At the DFT-r2SCAN level, dissolved Si in ZrC (Fm-3m) (rich limits set by the pure elements or spontaneous vacancies, ignoring other compounds) (remark: this method missed its lab check) shows an equilibrium activation energy Q for diffusion via C vacancies in the Zr-rich limit, measured from its lowest-energy site of 2.53 eV and a Q (V_C mechanism, equilibrium, C-rich, from the most stable site) of 3.67 eV.
According to optB86b-vdW on r2SCAN geometries, Ga impurity in titanium carbide (Fm-3m, no. 225) (chemical potentials bounded by the elemental phases or spontaneous vacancy formation, competing compounds not considered) (remark: the same calculation in r2SCAN missed its lab check) has an equilibrium activation energy Q for diffusion via C vacancies in the Ti-rich limit, measured from its lowest-energy site of 2.64 eV and a Q (V_C mechanism, equilibrium, C-rich, from the most stable site) of 3.50 eV.